Simulation summary

Crystal  Symmetry  Method  Result
Fe4SnSb12  Im-3, No. 204  r²SCAN  C11 163 GPa; C12 25.5 GPa; C44 37.8 GPa
Mg3ZrIr4  P4/mmm, No. 123  r²SCAN  C11 300 GPa; C12 92.8 GPa; C13 128 GPa; C33 264 GPa; C44 102 GPa; C66 70.4 GPa